[harmonic transition-state theory on optB88-vdW//rev-vdW-DF2] reaction N2H4* → 2 NH2* on Ru(0001) precovered with 1.3 chd per nm², 1.59 nm² cell, chd: 1,3-cyclohexadiene (remark: the same calculation in rev-vdW-DF2 missed its lab check on clean surfaces' barriers; the search may have missed a lower arrangement of the layer; any barrier to entering the layer is left out): log10 of the reactive sticking coefficient at 300 °C, neglecting site blocking by the layer = 0.0
[DFT (r2SCAN)] WN (Pm-3m), O at a vacancy trap on the N sublattice, O next to 4 W (remark: not checked against measurements; the lowest interstitial has a host atom off its site, which may take a high barrier to reach; in the undisturbed crystal it would dissolve less, bind to vacancies much more strongly and perhaps move faster): Eb of interstitial O to the vacancy (no ZPE, Eb > 0 for attraction) = 3.10 eV, vacancy trapping energy of interstitial oxygen with zero-point correction (positive when trapping is favorable) = 3.10 eV
[rev-vdW-DF2] α-cristobalite SiO2(101) with 4.9 single silanols per nm², band of the Si-O stretch of OH bonded to Si (mixed with the bend of OH bonded to Si; motion of the slab's own bonds; 6 modes per cell) at the reacting site before the step O-H* + SiMe3(NEt2) → O-SiMe2(NEt2)* + CH4, 1.6 nm² cell: mean bond distance of the stretching bonds = 1.645 Å
[DFT (r2SCAN)] H_i in a-In-Hf-Zn-O (In:Hf:Zn = 3:1:2), mean over O sites bonded to 2 In + 1 Hf + 1 Zn (remark: a learned potential made the glass; not checked against measurements): energy referenced to the average over O sites, charge +1 = 0.04 eV